First-principles data

compound & space group & method & result \\
\hline
CuSnO2 & P4/nmm & PBE+D3(BJ) & density ρ 6.183 g/cc; average nearest-neighbour interatomic distance 2.024 Å; cell length a 3.828 Å; lattice parameter c 7.855 Å; average distance from the Cu site to its 4 nearest neighbors 1.954 Å \\
TiCrN2 & P3m1 & DFT-PBEsol & density ρ 5.985 g/cc; average nearest-neighbour interatomic distance 2.052 Å; cell length a 2.963 Å; lattice parameter c 14.00 Å \\